Computed values

| compound | space group | functional | remark | result |
|---|---|---|---|---|
| V4Mo3 | I4/mmm | PET-OMAD-S (machine-learned potential) | without LO-TO splitting | highest optical phonon frequency at Γ 292 cm^-1 |
| ZrSeTe | P1 | PET-OMat-S (machine-learned potential) | doubtful: it includes the strain energy of another functional's geometry | E$_{form}$ -1.12 eV atom⁻¹ |